quartz (silica) [P3_221, trigonal], complex of a B-on-Si substitution and a N-on-O substitution (B_Si–N_O), charge +1, spin 1/2, about C1 symmetry, nucleus: O with 1 N at 1.33 Å and 1 Si at 1.75 Å, 1.33 Å from the atom with the most spin
functional: PBEsol on HSE06 geometries
isotropic ¹⁷O hyperfine coupling a: -20.2 MHz
axial ¹⁷O hyperfine coupling b (A∥ = a + 2b): -48.2 MHz
quadrupole coupling eQVzz/h of ¹⁷O: -12.1 MHz
net spin on the atom (in its Voronoi cell): 0.276 electrons